formula  space group  case  theory  remark  result
2H-InAs  -  +1% uniaxial strain along [0001]  GFN1-xTB (tight binding)  -  strain energy per atom 0.581 meV atom⁻¹; axial stress under uniaxial loading (tensile positive) 0.676 GPa
Sr4Ca2SnGeSe8  C2/m, monoclinic  +3.6% shear strain between [001] and [010]  MACE-MPA-0 (machine-learned potential)  -  strain energy per atom 5.078 meV atom⁻¹; shear stress 1.576 GPa
Ta3Ni4  I4/mmm  +2% uniaxial strain along [100], other dimensions held  MACE-MPA-0 (machine-learned potential)  -  strain energy per atom 3.718 meV atom⁻¹; axial stress under uniaxial loading (tensile positive) 4.192 GPa
V6MoFe  P4/mmm, tetragonal  +0.8% biaxial strain in the (001) plane  PET-OMat-S (machine-learned potential)  -  strain energy per atom 1.725 meV atom⁻¹; mean biaxial stress (tension positive) 2.589 GPa
Fe2Co9Pd  P3m1, trigonal  -2% uniaxial strain along [0001]  MACE-MPA-0 (machine-learned potential)  -  strain energy per atom 4.248 meV atom⁻¹; axial stress under uniaxial loading (tensile positive) -5.875 GPa
Sc2HfTiRu2Co2  P4mm  +2.25% shear strain between [001] and [110]  CHGNet 0.3.0 (machine-learned potential)  -  strain energy per atom 0.377 meV atom⁻¹; shear stress 0.343 GPa
C  R-3m, rhombohedral  +2.4% shear strain between [1-100] and [11-20]  r2SCAN+rVV10  doubtful: the cell may not be fully relaxed  strain energy per atom 7.276 meV atom⁻¹; shear stress 10.88 GPa
IrIn2  Fddd, orthorhombic  +3% biaxial strain in the (001) plane, other dimensions held  PET-MAD-S 1.6 (machine-learned potential)  -  strain energy per atom 27.22 meV atom⁻¹; mean biaxial stress (tension positive) 6.813 GPa
Ba3Be3As2PH3  R3  +2.4% biaxial strain in the (10-10) plane, other dimensions held  DFT-HSE06  doubtful: two programs disagree under PBEsol  strain energy per atom 8.441 meV atom⁻¹
orthorhombic CaZrO3  Pnma, orthorhombic  +1.6% uniaxial strain along [010]  PET-OMAD-S (machine-learned potential)  -  strain energy per atom 2.309 meV atom⁻¹; axial stress under uniaxial loading (tensile positive) 3.581 GPa
RhPt2AlGa  Cmmm, orthorhombic  +1.2% biaxial strain in the (100) plane  MACE-MPA-0 (machine-learned potential)  -  strain energy per atom 2.575 meV atom⁻¹; mean biaxial stress (tension positive) 2.361 GPa
Ca3SiO  Imma, orthorhombic  +2% uniaxial strain along [100]  DFT-PBEsol  -  strain energy per atom 2.887 meV atom⁻¹; axial stress under uniaxial loading (tensile positive) 2.364 GPa